First-principles data

triclinic Br2 Ni5 O12 Se4 in P-1 by r2SCAN+U => V_zz at the Br nucleus -17.2 ×10²¹ V/m², quadrupole asymmetry parameter for bromine 0.20, absolute value of the nuclear quadrupole coupling constant of bromine 128 MHz, maximum bromine nuclear quadrupole resonance (NQR) frequency 64.6 MHz
monoclinic Ca3 Fe2 O12 W2 in Pm by HSE06 => computed minimum vertical gap between the valence and conduction bands 3.42 eV, computed electronic band gap E_g with SOC included 3.35 eV
HoRh3B in Pm-3m by r2SCAN => bulk modulus K 199 GPa
hexagonal Hg2 La1 in P6/mmm by r2SCAN => number of 5d electrons per lanthanum atom in filled states 2.6, centroid of the occupied La 5d PDOS (E_F = 0) -2.13 eV, number of 4f electrons per lanthanum atom in filled states 0.2, centroid of the occupied La 4f PDOS (E_F = 0) -1.35 eV, number of 5d electrons per mercury atom in filled states 9.9, centroid of the occupied Hg 5d PDOS (E_F = 0) -7.72 eV
monoclinic Eu5 Pd2 in C2/c by r2SCAN (remark: metallic, and in good metals electrons carry most of the heat) => Pugh's ratio B/G 2.22, longitudinal wave speed c_L 2.54 km s⁻¹, transverse wave speed c_T 1.35 km s⁻¹, average sound velocity 1.51 km s⁻¹, characteristic Debye temperature Θ 142 K, minimum phonon thermal conductivity 0.29 W/(m K)
tetragonal As3 La2 Ni4 Zn1 in P-4m2 by r2SCAN => C_abs/V of a small sphere in water (400–700 nm) 18 μm²/μm³, C_abs/V of a small sphere in water (700–1350 nm) 7.8 μm²/μm³
rhombohedral Fe6 Ge4 Li1 in R-3m by r2SCAN => heat of formation -0.11 eV/atom
orthorhombic Ga7 La3 Ru2 in Cmmm by r2SCAN => computed energy band gap 0.00 eV
CaAgScS3 in Cmcm by r2SCAN => mean Bader basin volume V_Bader of Ag 17.9 Å^3, mean Bader basin volume V_Bader of Ca 13.9 Å^3, mean Bader basin volume V_Bader of Sc 10.5 Å^3, mean Bader basin volume V_Bader of S 26.7 Å^3
ZrRuRhIn in F-43m by r2SCAN => interband contribution to ε_2 at 0.5 eV 40, interband contribution to ε_2 at 0.75 eV 35, interband contribution to ε_2 at 1 eV 32, interband contribution to ε_2 at 1.25 eV 31, interband contribution to ε_2 at 1.5 eV 30, interband contribution to ε_2 at 2 eV 18
CsTlNpSe3 in P21/m by r2SCAN+rVV10 => magnitude of the Np spin magnetic moment with spin-orbit coupling 2.85 Bohr magnetons
Cs2PbV2O7 in R-3m by r2SCAN => number of 5p electrons per cesium atom in filled states 5.9, occupied Cs 5p band centre relative to the VBM -6.72 eV, number of 6s electrons per lead atom in filled states 1.9, occupied Pb 6s band centre relative to the VBM -4.70 eV, number of 6p electrons per lead atom in filled states 0.8, occupied Pb 6p band centre relative to the VBM -3.09 eV
rhombohedral Al2 Cr3 Cu1 S8 in R3m by r2SCAN => m*_DOS (electrons) 1.6 m₀, effective density of states in the conduction band at 300 K 5.3e+19 cm^-3, energy offset of the next same-spin conduction band 0.05 eV, effective hole mass 1.9 m₀, hole density-of-states effective mass 2.8 m₀, hole effective density of states (Nv) at 300 K 1.2e+20 cm^-3
monoclinic Au6 Cu2 Pt1 in C2/m by r2SCAN => perceptual lightness L* 81, colour parameter a* 1, color parameter b* 7, C* 7
Na2ZnTiO4 in I-4 by HSE06 => computed minimum vertical gap between the valence and conduction bands 5.78 eV, computed electronic band gap E_g with SOC included 5.16 eV
tetragonal As1 Na3 S4 in P-42_1c by r2SCAN => heat of formation -0.93 eV/atom